First-principles data

* UO2(OH)2 [Cmce], (111) surface, ending in H over O: r²SCAN+rVV10 tensile surface stress averaged over directions 1.3 N/m